Calculated properties

interstitial H in amorphous In-Sn-Zn oxide (In:Sn:Zn = 4:1:1), mean over sites
functional: r2SCAN
remark: a learned potential made the glass; probably too shallow; leaves out levels buried in the valence band, so may be too shallow
ε_occ(H) − E_CBM, q = -1: -0.63 eV